DFT results

* Cu2ZnSiSSe3 in Cm, Cm order with 50% unlike pairs: AM05 (remark: doubtful: it includes the strain energy of another functional's geometry) total energy with respect to the Cm configuration with 67% unlike-atom pairs 4.217 meV per atom
* Li2HgSiS3Se in P1: HSE06 total energy with respect to the Cm configuration with 67% unlike-atom pairs 2.231 meV per atom
* LiCd2GaSe3S in Cm, Cm chemical order, 50% hetero-pairs: PET-OMat-S+D3(BJ) (machine-learned potential) total energy with respect to the Cm configuration with 67% unlike-atom pairs 19.82 meV per atom
* Cd2Zn3SeSTe3 in Cm: PET-MAD-S 1.6 (machine-learned potential) total energy with respect to the Cm configuration with 67% unlike-atom pairs -9.211 meV per atom
* MgAg2SiTeSe3 in Cc: vdW-DF-C09 (remark: doubtful: it includes the strain energy of another functional's geometry) total energy with respect to the Cm configuration with 67% unlike-atom pairs 125.0 meV per atom
* MgAl2Nb6C3 in Cm, Cm chemical order, 33% hetero-pairs: HSE06 (remark: doubtful: it includes the strain energy of another functional's geometry) total energy with respect to the Cm configuration with 67% unlike-atom pairs 5.935 meV per atom
* Li2HgSiSSe3 in P1, P1 order with 67% unlike pairs: r²SCAN total energy with respect to the Cm configuration with 67% unlike-atom pairs 2.759 meV per atom
* Cd3AlGa2Bi3Te3 in Cc: r2SCAN+D4 total energy with respect to the Cm configuration with 67% unlike-atom pairs -0.297 meV per atom
* Cs3PSeS2 in Cc: PBEsol+D3 (remark: doubtful: it includes the strain energy of another functional's geometry) total energy with respect to the Cm configuration with 67% unlike-atom pairs -0.984 meV per atom
* MgHgZn2TeSe3 in Cm, Cm chemical order, 50% hetero-pairs: HSE12s (remark: doubtful: it includes the strain energy of another functional's geometry) total energy with respect to the Cm configuration with 67% unlike-atom pairs -4.236 meV per atom
* Cu2HgSiSeTe3 in P1: WC (remark: doubtful: it includes the strain energy of another functional's geometry) total energy with respect to the Cm configuration with 67% unlike-atom pairs 15.92 meV per atom
* CuAg2NbS3Te in Cc: WC (remark: doubtful: it includes the strain energy of another functional's geometry) total energy with respect to the Cm configuration with 67% unlike-atom pairs 10.93 meV per atom
* Cu2CdGeSeS3 in P1, P1 chemical order, 50% hetero-pairs: LDA (remark: doubtful: it includes the strain energy of another functional's geometry) total energy with respect to the Cm configuration with 67% unlike-atom pairs 16.71 meV per atom
* Fe3Co6Ni2Pd4 in P1: HSEsol (remark: doubtful: it includes the strain energy of another functional's geometry) total energy with respect to the Cm configuration with 67% unlike-atom pairs -7.777 meV per atom
* TaNb2Se6H3 in Cm, Cm chemical order, 33% hetero-pairs: PET-OMAD-S (machine-learned potential) (remark: doubtful: it includes the strain energy of another functional's geometry) total energy with respect to the Cm configuration with 67% unlike-atom pairs -0.079 meV per atom
* MgCu2SiS2TeSe in P1: GGA-PBEsol total energy with respect to the Cm configuration with 67% unlike-atom pairs 14.45 meV per atom
* Ag2CdSiSTe3 in P1, P1 order with 67% unlike pairs: GGA-PBEsol total energy with respect to the Cm configuration with 67% unlike-atom pairs -3.732 meV per atom
* CuHg2GaSe3S in Cc: LDA (remark: doubtful: it includes the strain energy of another functional's geometry) total energy with respect to the Cm configuration with 67% unlike-atom pairs -1.770 meV per atom
* Ag2ZnSiSSe3 in P1: r²SCAN total energy with respect to the Cm configuration with 67% unlike-atom pairs -34.97 meV per atom
* Ag2CdSnSTe3 in P1: LDA (remark: doubtful: it includes the strain energy of another functional's geometry) total energy with respect to the Cm configuration with 67% unlike-atom pairs -2.663 meV per atom